The reaction GeCl2(g) + Cl* → GeCl3* (insertion in a surface bond) at a surface Si atom on Cl-terminated Si(110) (1.25 nm² surface cell) was studied in r2SCAN+rVV10 (remark: includes the strain of a crowded layer), where its d(Ge–Si) at the TS (bond formed) equals 2.84 angstrom, its d(Ge–Cl) at the TS (bond formed) equals 2.29 angstrom, its TS bond length of the Si–Cl bond that is cleaved equals 2.65 angstrom and its lower bound on ν_imag at the transition state equals 160 cm^-1. The reaction Ge2H6(g) → GeH3* + GeH3* (dissociative adsorption; the two halves go to facing atoms of two dimer rows) at whichever two nearby dimer atoms give the lowest path (bare Si and bare Si) on clean Ge(001)-2×1, with its top layer of Si (2.56 nm² cell) was studied in r2SCAN+rVV10, where its distance between Ge and Si at the transition state, the shorter of two bonds the reaction forms equals 2.72 angstrom, its TS bond distance Ge-Si, longer of the two bonds formed in the reaction equals 3.16 angstrom, its R(Ge-Ge) in the transition-state geometry, bond broken equals 2.61 angstrom and its lower bound on ν_imag at the transition state equals 117 cm^-1. The reaction Ge2H6(g) + H* → GeH3* + GeH4(g) (exchange with a surface group; the two bonds swap partners) at a surface Si atom on H-terminated Si(001)-(2×1) with one subsurface P atom directly below the reaction site (2.36 nm² surface cell) was studied in r2SCAN+rVV10 (remark: its electronic state is in doubt), where its d(Ge–Si) at the TS (bond formed) equals 3.78 angstrom, its d(Ge–H) at the TS (bond formed) equals 1.67 angstrom, its R(Ge-Ge) in the transition-state geometry, bond broken equals 2.81 angstrom, its TS bond length of the Si–H bond that is cleaved equals 2.08 angstrom and its lower bound on ν_imag at the transition state equals 326 cm^-1. Within r2SCAN+rVV10, the reaction Ge2H6(g) → GeH3* + GeH3* (dissociative adsorption) at the two atoms of one dimer (bare Si and bare Si) on Si(001)-2×1 with H background coverage around the reaction site and one C atom just beneath that site (2.36 nm² surface cell) is found to have a distance between Ge and Si at the transition state, the shorter of two bonds the reaction forms of 2.68 angstrom, a TS bond distance Ge-Si, longer of the two bonds formed in the reaction of 3.17 angstrom, a R(Ge-Ge) in the transition-state geometry, bond broken of 2.66 angstrom and a lower bound on ν_imag at the transition state of 121 cm^-1.